According to rev-vdW-DF2, the band of the O-H stretch of weakly hydrogen-bonded OH bonded to Si (the lower in wavenumber of 2 such; one mode per cell) at the reacting site before the step Ga-O-H* + HfCl4 → Ga-O-HfCl3* + HCl (earlier: GaMe3 binds at O-H and loses Me as CH4, then H2O replaces the grafted group's Me with OH, releasing CH4 (twice)) on (101)-oriented alpha-cristobalite SiO2 with 4.9 Q3 Si-OH surface sites per nm² (lateral cell size 1.6 nm²) (remark: such values missed their lab check in r2SCAN+rVV10) has a harm. freq. of 3553 1/cm.

At the PBEsol at r²SCAN's lattice level, carbon substituting for oxygen (C_O) in o-HfO2 (Pca2_1) (charge +1, at a 4-fold site of O, C1 symmetry, local vibrational mode: the only one, mainly a stretch of O-C) (remark: its lab check passed, but had no case like this) shows a harm. freq. of 941 1/cm.

At the DFT (PBEsol) level, the band of the symmetric Mo-C stretch of CH3 bonded to three Mo (one mode per cell) at the reacting site after the step InMe3 → InMe2* + Me* on clean Mo(110) surface (lateral cell size 1.1 nm²) (remark: such values missed their lab check in r2SCAN+rVV10; the product may have lower forms) shows a harm. freq. of 397 1/cm.

According to DFT (PBEsol), the band of the symmetric Sn-H stretch of SnH3 bonded to Ge (one mode per cell) at the reacting site after the step SnH4(g) → SnH3* + H* (at neighbouring atoms of two dimers in one row (bare Ge and bare Ge)) on bare Si(001)-2×1 (lateral cell size 2.4 nm²) (remark: the product may have lower forms) has a harm. freq. of 1862 1/cm.

At the PBEsol at r²SCAN's lattice level, beryllium substituting for indium (Be_In) in bixbyite In2O3 (Ia-3) (charge -1, C1 symmetry, local vibrational mode: the highest of 3 found about its light atoms, mainly a stretch of O-Be) (remark: its lab check passed, but had no case like this) shows a harm. freq. of 763 1/cm.

According to r²SCAN+rVV10, the band of the C-H stretch of CH2 bonded to two C (the lower in wavenumber of 2 such; one mode per cell) at the reacting site after the step Ru(chd)(CO)3 → Ru(chd)(CO)2* + CO (chd = 1,3-cyclohexadiene) on β-Si3N4(0001) with 6.0 NH2 and 6.0 NH per nm² (1.5 nm² cell) (remark: such values missed their lab check in r2SCAN+rVV10; the product may have lower forms) has a harm. freq. of 2950 1/cm, an anharmonic frequency (Morse estimate) of 2812 1/cm and a harmonic frequency of the deuterated isotopologue (D replacing H) of 2154 1/cm.

According to DFT (PBEsol), the band of the bend of OH bonded to two Al (one mode per cell) at the reacting site before the step O-MoCl4* + H2O → O-MoCl3(OH)* + HCl (earlier: MoCl5 binds at O-H and loses Cl as HCl) on hydroxylated (0001) surface of α-Al2O3 at a bridging OH coverage of 15.3 nm⁻² (lateral cell size 1.4 nm²) (remark: such values missed their lab check in r2SCAN+rVV10) has a harm. freq. of 853 1/cm.

At the rev-vdW-DF2 level, the band of the symmetric W-O stretch of O bonded to Mo and two W (mixed with the Mo-O stretch of O bonded to Mo and two W; one mode per cell) at the reacting site before the step MoO2Cl* → MoO2* + Cl* (earlier: MoO2Cl2 dissociates at its bond to Cl) on clean W(110) surface (lateral cell size 1.1 nm²) (remark: such values missed their lab check in r2SCAN+rVV10; other bonds also changed, which the equation doesn't show) shows a harm. freq. of 427 1/cm.